Computed values

r2SCAN meta-GGA predicts that the (5-3-22) face of Zn6Ag12Mg (R-3) has a surface energy of 1.04 J/m^2.

r2SCAN meta-GGA predicts that the (100) face of ZnMgCa (Amm2) has a surface energy of 0.81 J/m^2.